We ran PBEsol + harmonic transition-state theory on rescaled r2SCAN geometries and vibrations on S<sub>i</sub> migration in WC (tungsten monocarbide) (P-6m2, No. 187) (resting configuration: S substituting for C, displaced C atom pushed off its site, minimum-diffusivity direction [001]) (remark: not checked against measurements; the small cell strains the saddle, raising its energy; a lower path may have been missed; most of the impurity would be trapped at vacancies, so a measured diffusivity would be lower) and found that its log10 of the diffusion coefficient in m²/s at 100 °C is -74.9, its log10 of the diffusion coefficient in m²/s at 400 °C is -44.7, its log10 of the diffusion coefficient in m²/s at 800 °C is -30.7, its activation energy for diffusion from the Arrhenius slope at 400 °C is 5.02 eV and its log10 D<sub>0</sub> (D<sub>0</sub> in m²/s, T = 400 °C) is -7.1. When Br<sub>i</sub> migration in HfN (hafnium(III) nitride) (Fm-3m, No. 225) (host N pushed off its site and replaced by Br in the relaxed initial state) is calculated with RPBE + harmonic transition-state theory on rescaled r2SCAN geometries and vibrations (remark: not checked against measurements; the small cell strains the interstitial, raising its energy; the small cell strains the saddle, raising its energy; most of the impurity would be trapped at vacancies, so a measured diffusivity would be lower), the log10 of the diffusion coefficient in m²/s at 100 °C is -38.8, the log10 of the diffusion coefficient in m²/s at 400 °C is -24.8, the log10 of the diffusion coefficient in m²/s at 800 °C is -18.2, the activation energy for diffusion from the Arrhenius slope at 400 °C is 2.34 eV and the log10 D<sub>0</sub> (D<sub>0</sub> in m²/s, T = 400 °C) is -7.2.